SrSn2NiF8 (P2/m, No. 10), on the lattice of SrCo2NiF8 / DFT (r2SCAN) / directionally averaged hole effective mass (harmonic mean): 1.192 m₀ / maximum local spin moment: 1.712 μB
Ti4Ir3 (R-3, No. 148) / DFT (r2SCAN) / mean density of states in a window of roughly ±0.4 eV centred on EF: 0.966 states/eV per atom
Sc6IrCo5 (Cmmm, No. 65), +4.5% uniaxial strain along [001] / DFT-PBEsol / distance from Sc to its farthest first-shell neighbor: 3.298 angstrom / average lateral strain: -1.550 %
WC-type niobium(III) nitride (P-6m2, No. 187), +1.5% shear strain between [1-100] and [0001] / rMS-RPBEl / mean density of states in a window of roughly ±0.2 eV centred on EF: 0.106 states/eV per atom / strain energy per atom: 1.783 meV/atom / shear stress σs: 3.368 GPa
Au5Li (P-62m) / PET-OMat-S (machine-learned potential) / G_Hill: 20.38 GPa / VRH Young's modulus: 57.52 GPa / C11: 137.6 GPa / C12: 105.2 GPa / C13: 83.49 GPa / C33: 152.7 GPa
YSc2Se3 (P-3m1, No. 164) / MACE-MPA-0 (machine-learned potential) (remark: without LO-TO splitting) / highest optical phonon frequency at Γ: 184 1/cm
GaAl4PAs4 (Imm2) / DD-RSH-CAM / computed direct band gap: 2.251 eV
NbW8 (I4/mmm, No. 139), +1.5% biaxial strain in the (001) plane / DFT-PBEsol / mean density of states in a window of roughly ±0.2 eV centred on EF: 0.415 states/eV per atom / strain energy per atom: 12.31 meV/atom / mean in-plane stress σ∥ (positive = tensile): 8.035 GPa
ordered LiO4I0.5Br0.5 (I-4m2, No. 119) / DFT (LDA) / computed energy gap: 2.54 eV
BaPdO3 (P63mc) / MGGAC / electron effective mass m*: 1.80 m₀
Pu3Sn (P4mm, No. 99), +1.5% biaxial strain in the (100) plane / DFT-PBEsol / c-axis lattice parameter: 4.641 angstrom / density ρ: 14.81 g/cm^3 / nearest-neighbor distance averaged over all atoms: 3.180 angstrom / shortest Pu–neighbor distance in the first coordination shell: 3.157 angstrom / distance from Pu to its farthest first-shell neighbor: 3.322 angstrom / out-of-plane strain normal to (100): -1.470 %
ordered K2CuP0.5Sb0.5 (Amm2, No. 38) / TASK (remark: doubtful) / directionally averaged hole effective mass (harmonic mean): 2.335 m₀
In3AlN3Sb (P3m1, No. 156) / HSEsol / mean density of states in a window of roughly ±0.2 eV centred on EF: 0.137 states/eV per atom
SrCd2Bi2 (P-3m1, No. 164) / DFT (r2SCAN) / volume per atom: 32.7 Å³ per atom
HfSi2O6 (C222), at 5 GPa / AM05 / computed direct band gap: 5.558 eV
Ni4Rh5Zn (P4/mmm, No. 123) / MACE-MPA-0 (machine-learned potential) (remark: without LO-TO splitting) / highest optical phonon frequency at Γ: 206 1/cm